Calculated properties

Crystal & Space group & Case & Theory & Remark & Result \\
\hline
amorphous In-Ga-Zn oxide (In:Ga:Zn = 5:1:6) & - & Zn atom (bonded to 4 O; to 5 O without the defect; 2.39 Å from the defect) at an O vacancy (charge +2; the missing O was bonded to 2 In and 2 Zn; nearest metals Zn at 2.0 Å, Zn at 2.4 Å, In at 2.4 Å, In at 2.7 Å and Zn at 3.0 Å) & r²SCAN & such values missed their lab check; a learned potential made the glass & QCC C_Q for Zn-67 46.7 MHz; EFG asymmetry parameter η 0.10 \\
bare Pt(111) slab & - & one impact of a neutral 4 eV Xe atom, incident angle 45° (0° = normal), undeflected path 0.70 Å from one Pt and 1.57 Å from a second, both in the topmost layer, sample at 0 K & r²SCAN molecular dynamics & not checked against measurements; one trajectory, not a mean & final translational energy E$_{f}$ of scattered Xe 2.32 eV; fraction of incident energy retained by the reflected Xe 58.0 %; exit angle of the scattered Xe from the surface normal 46 °; scattering angle θ of reflected xenon (from the direction of incidence) 89 ° \\
AlH$_{3}$Cl(ads) → AlH$_{2}$Cl(ads) + H(ads) on the Cu(111) surface & - & - & rev-vdW-DF2 & this method puts whole depositions too far uphill & energy of reaction with all species adsorbed separately -0.07 eV \\
H_i in the interfacial region of Si$_{4}$O$_{5}$N$_{2}$ on Si(001) & - & 1.3 Å from interface 1 into the Si, q = +1: bonded to 1 Si, q = -1: bonded to 1 Si & TASK & one site in one model; includes a wider rearrangement of the stack; not converged with the cell's size; its depth differs with its charge; the same calculation in HSE06 missed its lab check & +1/-1 CTL with respect to the VBM of Si 0.15 eV \\
AlN (wurtzite), Gd content 16.7% of cation sites & - & (0001) growth plane, +2% biaxial strain, one quasi-random Al$_{40}$Gd$_{8}$N$_{48}$ simulation cell, free of domain walls & r²SCAN+rVV10 & not checked against measurements & piezoelectric constant e$_{33}$ 1.96 C/m²; piezoelectric constant e$_{31}$ -0.59 C/m²; piezoelectric constant e$_{15}$ -0.26 C/m²; piezoelectric modulus e$_{31}$,f of a laterally clamped film -1.38 C/m² \\
atomic B on the Co/Si-terminated CoSi(100) surface & - & 1.3 B atoms/nm², most stable site & r²SCAN+rVV10 on rescaled rev-vdW-DF2 geometries & the same calculation in rev-vdW-DF2 missed its lab check on pure metals; the slab may have a lower magnetic state; the clean slab may be magnetic; run without spin, though it may be magnetic & B chemisorption energy (gas ref. BH$_{3}$ − 3/2 H$_{2}$, exothermic negative) 0.15 eV \\
aqueous [VO$_{3}$Cl]²⁻ ion & - & singlet tetrahedral complex & ωB97M-V/SMD//B3LYP-D4 with no outer waters & - & Wiberg index for the vanadium–chlorine bond 0.56; WBI_min(V–O$_{oxo}$) 1.49; largest V=O Wiberg bond index 1.50 \\
clean (110) surface of molybdenum & - & surface Mo atom (bonded to 10 Mo, and to F of the adsorbate; level with the adsorbate-free surface's top heavy atom; one of 7 alike) beside reacted SF6 (split into S (on Mo) and 6 × F (on Mo)), surface coverage 0.89 nm⁻² & RPBE ΔSCF on r²SCAN+rVV10 geometries & its lab check passed, but had no case like this; other products may be lower & binding energy of the Mo 3d5/2 photoemission line (zero at the Fermi level, calibrated using one measured line) 227.85 eV; Mo 3d5/2 chemical shift referenced to the substrate's own Mo 3d5/2 line -0.05 eV \\
gas-phase reaction SiF3(OiPr) → SiHF3 + Me2CO & - & - & transition-state theory on ωB97M(2)//PBE0-D3(BJ) & not checked against measurements & log10(k∞/s⁻¹) at 200 °C -19.6; log10(k∞/s⁻¹) at 300 °C -13.9; log10(k∞/s⁻¹) at 400 °C -9.9 \\
amorphous InGaZnO4 & - & Zn atom (neighbours O at 1.97, 1.98, 2.05, 2.25 and 2.29 Å; nearest metal Ga at 2.92 Å), defect-free, quenched sample 4 & LAK ΔSCF on r²SCAN geometries & not checked against measurements; a learned potential made the glass & Zn 2p XPS binding energy shift vs. the mean over Zn atoms in the defect-free film 0.22 eV \\
2H-AlN & - & complex of interstitial hydrogen and a titanium-on-aluminum substitution, charge 0, Cs symmetry, local vibrational mode: the 3rd highest of 3 & r²SCAN & - & fractional contribution of the defect's hydrogen atom to the kinetic energy of the mode 0.94; inclination to the c axis of the motion of the hydrogen atom in the defect 16 ° \\
hydrogenated amorphous silicon, with 10% H (modelled as H12Si108) & - & reaction Si-H + H2 → Si-H + H2 of one molecule with one Si-H bond, at one 1.5 Å bond picked for a low product, with the attacked Si bonded to 1 H and 3 Si, and the leaving H to 1 Si & r²SCAN+rVV10 & barely checked against measurements; a learned potential made the glass; other bonds change too; probably about 0.2 eV too low, to judge by coupled cluster on molecules & activation energy E$_{a}$ from the lowest-energy pre-reaction state at the bond 2.56 eV \\
interstitial Ru in a-SiN:H with 20 at.% H & - & defect charge 0, energetically preferred site of each cell, arithmetic mean over cells & r²SCAN & not checked against measurements; the glass is a bond-switching model; the glass settled further in some cells & insertion energy relative to bulk Ru 2.01 eV; E$_{sol}$ vs. isolated Ru atom -4.26 eV \\
the product complex of the gas-phase ligand exchange TaBr5 + Al(CH3)2Cl → TaBr4Cl + Al(CH3)2Br & - & singlet & PW6B95-D3(BJ)//ωB97X-D3(BJ) & not checked against measurements & H$_{rel}$ (298 K, separated reactants as zero) -97.7 kJ/mol \\
gaseous AlCl(OMe) & - & name: chloro(methoxo)aluminium & ωB97M-V//ωB97X-D3(BJ) & - & E(cation//cation) − E(cation//neutral) -1.30 eV; anion energy change on optimisation from the neutral molecule's geometry -0.48 eV \\
clean Si(001)-2×1 & - & reaction GeH3Cl(g) → GeH3* + Cl* (dissociative adsorption; the two halves go to facing atoms of two dimer rows) at whichever two nearby dimer atoms give the lowest path (bare Si and bare Si), 2.36 nm² cell & r²SCAN+rVV10 & a state with two lone dangling bonds may have a lower, spin-polarized form & ZPE contribution to the overall reaction energy, from the separated reactants to the product 0.03 eV \\
N,N'-dimethylacetamidinate (Me-amd) dissociation Al(Me-amd)(C$_{2}$H$_{5}$)$_{2}$* → Al(C$_{2}$H$_{5}$)$_{2}$* + Me-amd* on Al/Sc-terminated Al$_{3}$Sc(111) & - & Me-amd: N,N'-dimethylacetamidinate & RPBE//rev-vdW-DF2 & - & TS energy vs. gas-phase reactant 0.61 eV \\
isolated Ag⁰–Bi⁰ atom pair & - & lowest electronic state found, classical scattering, repulsive part of the potential, vs. center-of-mass energy & scalar-relativistic LDA & not checked against measurements & cross section for momentum transfer at an energy of 100 eV 5.77 Å²; cross section for momentum transfer at an energy of 300 eV 3.84 Å²; cross section for momentum transfer at an energy of 1000 eV 2.22 Å²; cross section for momentum transfer at an energy of 3000 eV 1.25 Å² \\
gas-phase reaction Zr(NMe2)(OMe)3 → Zr(OMe)3 + NMe2 & - & - & a collision-limit estimate on ωB97M-V//PBE0-D3(BJ) & not checked against measurements & log10(k∞,max/s⁻¹) at 200 °C -19.0; log10(k∞,max/s⁻¹) at 300 °C -12.3; log10(k∞,max/s⁻¹) at 400 °C -7.5 \\
O⁺ fragment ion production via e⁻ + VO$_{2}$F → VOF + O⁺ + 2e⁻ in the gas phase & - & - & r²SCAN-D4//ωB97X-D3(BJ) & not checked against measurements & thermochemical threshold E$_{th}$(0 K) 19.82 eV \\
Zn$_{12}$Sc & I4/mmm & DFT-r2SCAN optimised crystal structure & PBEsol + Boltzmann transport with a constant mean free path & the same calculation in r2SCAN missed its lab check; the mean Hall coefficient's sign depends on the scattering that is assumed & ordinary R$_{H}$ at 295 K (H ∥ a, low-field limit, negative if electron-like) -0.818 ×10⁻¹⁰ m³/C; low-field ordinary Hall coefficient R$_{H}$ at 295 K for B ∥ c 4.64 ×10⁻¹⁰ m³/C; ordinary R$_{H}$ at 295 K (low-field limit, directional average, negative if electron-like) 1.00 ×10⁻¹⁰ m³/C \\
4H-SiC & P6$_{3}$mc & carbon self-interstitial, polytype 4H, defect charge 0, total spin 1, point group close to Cs & r²SCAN on HSE06 geometries & such values missed their lab check; not corrected for spin contamination; values under 150 MHz may be the supercell's & electron spin dipole-dipole part of the fine-structure parameter D 2470 MHz; magnitude of the transverse zero-field splitting from dipolar spin-spin coupling alone 115 MHz \\
Si3N4 on Si(001) & - & Si atom (bonded to 4 Si at 2.29 to 2.45 Å; 3.3 Å from the defect's centre; 2.6 Å into the Si from the interface) at an N dangling bond (backed by two Si) (charge -1; 0.3 Å into the amorphous Si3N4 from the interface) in a stack & r²SCAN ΔSCF on HSE06 geometries & atoms' shifts narrowly missed their lab check; one small model of the interface; the frozen core made Si's shifts 12% too large in test molecules & change in the same atom's Si 2p binding energy on introducing the defect -0.48 eV \\
P63mc 4H-SiC with 2.78% Te occupancy of the Si sublattice (1.3×10²¹ cm⁻³) & - & neutral dopant in a periodic supercell, quasi-cubic site with 4 C neighbors, undoped r2SCAN lattice parameters, C$_{s}$ site symmetry, without SOC & HSE06 on r²SCAN geometries & not checked against measurements; another form is close in energy, and other methods may prefer it; the conduction band edge is ill-defined & doping-induced energy shift of the bottom level of the split CB edge manifold -1.129 eV; spectral weight of the lowest sublevel of the split CBM 32 %; shift with doping of the next-to-lowest level of the split conduction band minimum (CBM) -0.109 eV; spectral weight of the second-lowest level formed by splitting of the conduction band edge E$_{c}$ 9 %; shift ΔE of the third-lowest CBM-derived level upon doping 0.222 eV; spectral weight of the third-lowest level into which the conduction band edge splits 54 % \\
vacancy-compensated Gd-doped Pca2₁ Hf$_{0.5}$Zr$_{0.5}$O$_{2}$, Gd on 6.25% of cation sites and vacancies on 1.56% of O sites & - & (111) film, 0% biaxial strain, Hf$_{15}$Zr$_{15}$Gd$_{2}$O$_{63}$ SQS cell, single domain, axis 1 = long axis, axis 3 ∥ P (fluorite reference) & PBEsol & not checked against measurements & C11 357 GPa; C22 368 GPa; C33 363 GPa; C23 124 GPa; C13 115 GPa; C12 145 GPa \\
gas-phase dissociative electron attachment e⁻ + GeMe3(Me-amd) → GeMe2(Me-amd)⁻ + CH3 & - & Me-amd: N,N'-dimethylacetamidinato & r²SCAN-D4//ωB97X-D3(BJ) & not checked against measurements & thermochemical threshold E$_{th}$(0 K) 1.47 eV \\
GaN (wurtzite), Y content 33.3% of cation sites & - & (0001) growth plane, +2% biaxial strain, one quasi-random Ga$_{32}$Y$_{16}$N$_{48}$ simulation cell, free of domain walls & LDA & not checked against measurements & C11 227 GPa; C12 121 GPa; C13 112 GPa; C33 201 GPa; C44 72 GPa \\
a-HfSiO$_{4}$ & - & reaction Si-O + H2O → Si-OH + H-O of one molecule with one Si-O bond, avg. over 3 typical bond sites & PBE0-D3(BJ) on r²SCAN+rVV10 geometries & the same calculation in r2SCAN+rVV10 missed its lab check on reaction energies; a learned potential made the glass; the search is unsure in glasses with a metal; at some sites the attacked bond doesn't fully break & energy of reaction from the separated gas molecule and glass, negative when energetically favored 0.22 eV \\
C-doped monoclinic ZrO$_{2}$ (P21/c) with 3.12% of cation sites substituted & - & stress-free, Zr$_{31}$CO$_{64}$ SQS supercell, one configuration & r²SCAN & not checked against measurements & mean optical dielectric constant 4.76 \\
the aqueous conversion of [GeCl4(OH)(H2O)]⁻ (octahedral, singlet) to [GeCl4(OH)]⁻ (trigonal bipyramidal, singlet) & - & balanced by liquid water & ωB97M-V/SMD//B3LYP-D4 with no outer waters & not checked against measurements & ΔG°(25 °C) -21.9 kJ/mol \\
a-InGaZnO (In:Ga:Zn = 4:2:3) & - & O atom (bonded to 2 In and 1 Ga at 1.87 to 2.39 Å), defect-free quenched configuration #4 & r²SCAN with semicore states & such values missed their lab check; a learned potential made the glass; the sign means little, as η is near 1 & nuclear quadrupole coupling constant C_Q of ¹⁷O 3.21 MHz \\
Si$_{0.5}$Ge$_{0.5}$(100)(2×1) surface with one hydrogen atom bonded to each end of every dimer & - & O atom (in C5H3F6O2; bonded to C, and to Si of the surface; accepting an H bond from O) of reacted hexafluoroacetylacetone (enol) (turned into C5H3F6O2 (with H from the slab, on Si)), surface coverage 0.82 nm⁻² & r²SCAN on r²SCAN+rVV10 geometries & one random arrangement of the alloy; other products may be lower & Q$_{Bader}$ of O (ground state) -1.39 e; Bader charge on O in the core-hole state, including the charge of the hole -0.82 e; increase in the adsorbate's Bader electron population with the core hole (an overestimate of the charge transfer) 0.19 \\